When TlNdS$_{2}$ (#166) is calculated with r2SCAN+rVV10, the nearest neighbours (Nd–S) is 2.85 Å and the nearest neighbours (Tl–S) is 3.23 Å.
When TiO2(B) (C2/m) is calculated with r²SCAN, the highest phonon frequency is 1032 cm-1, the highest longitudinal phonon frequency at gamma is 1032 cm-1, the mean phonon frequency is 395 cm-1, the Debye temperature of the mean phonon frequency is 757 K, the widest phonon gap is 0 cm-1 and the zero point energy is 73.4 meV/atom. Experiment gives TiO2 (rutile, P42/mnm) a Debye temperature of 778 K (295 K, calorimetric, specific heat).
When MgMo$_{3}$S$_{4}$ (#2) is calculated with r2SCAN with spin–orbit coupling (remark: The undoped crystal's own electrons and holes change the coefficient by 10 μV/K or more up to 10¹⁸ per cm³ at 900 K, and the second set's often at heavier doping and lower temperature too. Those values hang on the gap, and on giving electrons and holes the same relaxation time. r2SCAN usually makes a gap too narrow. HSE06 gives these bands a gap of 1.89 eV), the undoped conductivity over relaxation time (best conducting, 900 K) is 0.0046 ×10¹⁸ per Ω m s, the undoped conductivity over relaxation time (second, 900 K) is 0.0040 ×10¹⁸ per Ω m s and the undoped conductivity over relaxation time (third, 900 K) is 0.0027 ×10¹⁸ per Ω m s.
We ran r2SCAN+rVV10 on KAlH4P4O14 (P-1) and found that its energy above hull is 0.0 meV/atom, its cohesive energy is 5.07 eV/atom and its density is 2.66 g/cm³.
We ran r2SCAN with spin–orbit coupling on mobile holes (h⁺) in Sr$_{2}$CaP$_{2}$ (#36) and found that its Seebeck coefficient at 600 K (doping 1e+18 per cm³) is 619 μV/K, its Seebeck coefficient at 600 K (doping 1e+19 per cm³) is 422 μV/K, its Seebeck coefficient at 600 K (doping 1e+20 per cm³) is 233 μV/K and its Seebeck coefficient at 600 K (doping 1e+21 per cm³) is 81 μV/K.
When CuAlBr$_{4}$ (#112) (T = 300 K) is calculated with r2SCAN+rVV10, the median free path (heat carriers) is 15 nm, the median speed (heat carriers) is 1.5 km/s and the median lifetime (heat carriers) is 8.9 ps.
When In$_{2}$TiO$_{5}$ (#63) is calculated with r²SCAN, the mean on site force constant (In) is 283 N/m, the mean on site force constant (Ti) is 330 N/m and the mean on site force constant (O) is 203 N/m.
When electrons in AgInF4 (P21/c) is calculated with HSE06 with spin–orbit coupling, the highest power factor over relaxation time (300 K) is 2.9 ×10¹⁰ W/(m K² s), the highest power factor over relaxation time (600 K) is 8.1 ×10¹⁰ W/(m K² s) and the highest power factor over relaxation time (900 K) is 15 ×10¹⁰ W/(m K² s).